Computed values

Calculations on MoF₆ + HN(CH₃)₂ → Mo(N(CH₃)₂)F₅ + HF (protonolysis, gas phase) with ωB97X-D3(BJ) yield an entropy change from separated reactants to the transition state on the singlet potential energy surface at 298 K and 1 bar of -168.9 J/(mol K) and a zero-point energy correction to the activation enthalpy from separated reactants (singlet pathway) of 0.8 kJ mol⁻¹.
Calculations on the gas-phase protolysis Ni(CH2CHCH2)Cp + HCl → NiCpCl + CH3CHCH2 with ωB97X-D3(BJ) yield a ΔS‡ for the triplet channel referenced to the isolated reactants (T = 298 K, p = 1 bar) of -99.7 J/(mol K) and a ΔZPE‡ relative to separated reactants (triplet path) of -1.5 kJ mol⁻¹.
Calculations on the abstraction SiCl(CH₃)₃(g) + SiH₃(g) → Si(CH₃)₃(g) + SiH₃Cl(g) with ωB97X-D3(BJ) yield an entropy of activation at 298 K and 1 bar (doublet pathway, from separated reactants) of -143.7 J/(mol K) and a zero-point energy correction to the activation enthalpy from separated reactants (doublet pathway) of 9.3 kJ mol⁻¹.
Calculations on the gas-phase reaction Al(CH3CH(CH3)O)(CH3)2 + SiH3OH → Al(CH3CH(CH3)O)(OSiH3)(CH3) + CH4 (second reactant: a molecular model of a lone silanol, in its smallest model; surface modeled: silica) with ωB97X-D3(BJ) yield an entropy change from separated reactants to the transition state on the singlet potential energy surface at 298 K and 1 bar of -189.1 J/(mol K) and a zero-point energy correction to the activation enthalpy from separated reactants (singlet pathway) of -2.3 kJ mol⁻¹.
Calculations on the gas-phase conversion of Al(CH₃)₃ to Al(HCOO)(CH₃)₂ via protonolysis by HCOOH with release of CH₄ with ωB97X-D3(BJ) yield an entropy change from separated reactants to the transition state on the singlet potential energy surface at 298 K and 1 bar of -179.5 J/(mol K) and a zero-point energy correction to the activation enthalpy from separated reactants (singlet pathway) of -0.5 kJ mol⁻¹.
Calculations on the gas-phase conversion of Zn(CH₃)₂ to Zn(CH₃O)(CH₃) via protonolysis by CH₃OH with release of CH₄ with ωB97X-D3(BJ) yield an entropy change from separated reactants to the transition state on the singlet potential energy surface at 298 K and 1 bar of -132.8 J/(mol K) and a zero-point energy correction to the activation enthalpy from separated reactants (singlet pathway) of -8.1 kJ mol⁻¹.
With ωB97X-D3(BJ), we obtain for the gas-phase reaction WCl5 + cyclo[NHSiH2NHSiH2] → W(NHSiH2NHSiH2Cl)Cl4 (second reactant: a molecular model of a silazane ring of two Si; surface modeled: silicon nitride) (remark: a structure keeps a stray imaginary mode) an entropy of activation at 298 K and 1 bar (doublet pathway, from separated reactants) of -190.8 J/(mol K) and a zero-point energy correction to the activation enthalpy from separated reactants (doublet pathway) of 10.2 kJ mol⁻¹.
With ωB97X-D3(BJ), we obtain for the gas-phase abstraction Ru(EtCp)(dmpd) + H → Ru(cyclo[C(CH2CH2)CHCHCHCH])(dmpd) + H2 (dmpd: 2,4-dimethylpentadienyl) an entropy of activation at 298 K and 1 bar (doublet pathway, from separated reactants) of -97.3 J/(mol K) and a zero-point energy correction to the activation enthalpy from separated reactants (doublet pathway) of -6.9 kJ mol⁻¹.